Calculated properties

A Hf atom (bonded to 4 Br, and to 2 O of the surface) of intact adsorbed HfBr4 on HfO₂ (amorphous, 6.7 surface OH per nm²) (0.84 nm⁻² coverage) was studied in HSE06 ΔSCF on r2SCAN+rVV10 geometries (remark: not checked against measurements; one small patch, and a learned potential made the glass; less sure for a transition metal in a compound), where its Hf 4f7/2 binding energy shift relative to Hf bonded to 4 Br in gas-phase HfBr₄ equals -2.22 eV.